Simulation summary

compound & symmetry & system & method & remark & substitution energy [eV] \\
\hline
α-MoTe$_2$ & - & Hf on the Mo site, site fraction 1/8 & TM & doubtful: it includes the strain energy of another functional's geometry & -0.46 \\
HfV2MoO6 & R3 & Ta substituting for V (site 1 of 2), 1 in 8 & PBEsol & doubtful: two programs disagree under PBEsol & 1.22 \\
BaAu$_2$Sn & P6$_3$/mmc, #194 & Pb on the Sn site, site fraction 1/8 & MACE-MPA-0 (machine-learned potential) & - & 0.35 \\
Li$_8$Pb$_3$ & C2/m, #12 & Cd on the Pb site (14-fold site), site fraction 1/9 & HSE06 & - & 0.57 \\
AlB2-type NbB2 & P6/mmm & Cd substituting for Nb, 1 in 8 & PBEsol & - & 5.14 \\
YRhH$_6$ & R-3m, #166 & Ba on the Y site, site fraction 1/4 & LDA & doubtful: it includes the strain energy of another functional's geometry & 2.31 \\
Ca$_2$SnO$_4$ & Pbam, #55 & vanadium on the Ca site, site fraction 1/8 & PBEsol & - & 3.70 \\
CsCl-type IrAl & - & Rh on the Ir site, site fraction 1/16 & PBEsol & - & -0.36 \\